First-principles data

We ran r2SCAN+U on Ti5Cr4Si3O20 (#1) and found that its computed energy gap is 1.25 eV.
When ZnMo2O5 (Cc) is calculated with r²SCAN, the density is 6.31 g cm⁻³, the energy relative to the most stable decomposition products is 127 meV/atom and the cohesive energy is 5.26 eV atom⁻¹.